First-principles data

Q: What does r2SCAN give for hexagonal Al1 C2 Ta1 Ti2 in P63/mmc, #194?
A: The twice the first moment of the Eliashberg function α²F(ω) in r2SCAN is 432 meV² and the logarithmic average phonon frequency ω_log in r2SCAN is 30.9 meV.

Q: What does r2SCAN give for Ag5Au4Sn in P-1?
A: The twice the first moment of the Eliashberg function α²F(ω) in r2SCAN is 33 meV² and the logarithmic average phonon frequency ω_log in r2SCAN is 7.9 meV.

Q: What does r2SCAN give for orthorhombic Mo5 Pt1 Ta6 in Immm, #71?
A: The twice the first moment of the Eliashberg function α²F(ω) in r2SCAN is 116 meV² and the logarithmic average phonon frequency ω_log is 19.1 meV.

Q: What does r2SCAN give for orthorhombic Al4 Co1 Sr1 in Pmma, #51?
A: The twice the first moment of the Eliashberg function α²F(ω) in r2SCAN is 211 meV², the logarithmic average phonon frequency ω_log in r2SCAN is 22.7 meV and the depairing current density J_d of the defect-free crystal is 0.00 MA/cm².

Task: estimate the r2SCAN result for Sc5As2Se4 in C2/m.
Answer: twice the first moment of the Eliashberg function α²F(ω) in r2SCAN 102 meV² and logarithmic average phonon frequency ω_log in r2SCAN 21.4 meV

Task: estimate the r2SCAN result for hexagonal Ge1 Re1 Zr1 in P-62m, #189.
Answer: twice the first moment of the Eliashberg function α²F(ω) in r2SCAN 131 meV², logarithmic average phonon frequency ω_log in r2SCAN 19.6 meV and depairing current density J_d of the defect-free crystal 0.00 MA/cm²

Task: estimate the r2SCAN result for monoclinic Hf2 O1 Zr1 in Cc, #9.
Answer: twice the first moment of the Eliashberg function α²F(ω) in r2SCAN 104 meV² and logarithmic average phonon frequency ω_log 16.5 meV

Task: estimate the r2SCAN result for cubic Na7 Tl1 in Fm-3m, #225.
Answer: twice the first moment of the Eliashberg function α²F(ω) in r2SCAN 20 meV² and logarithmic average phonon frequency ω_log in r2SCAN 4.2 meV

Q: What does r2SCAN give for hexagonal titanium aluminium carbide 312 in P63/mmc, #194?
A: The twice the first moment of the Eliashberg function α²F(ω) in r2SCAN is 425 meV² and the logarithmic average phonon frequency ω_log in r2SCAN is 37.2 meV.

Q: What does r2SCAN give for PdAu7 in Fm-3m?
A: The twice the first moment of the Eliashberg function α²F(ω) in r2SCAN is 19 meV² and the logarithmic average phonon frequency ω_log in r2SCAN is 9.3 meV.